First-principles data

O migration by the interstitial mechanism in TiAl3 in I4/mmm was studied in PBEsol on rescaled r2SCAN geometries (remark: not checked against measurements), where its migration barrier for diffusion within the (001) plane (without zero-point energy) equals 0.37 eV and its migration barrier for diffusion within the (001) plane (with zero-point energy from r2SCAN) equals 0.37 eV.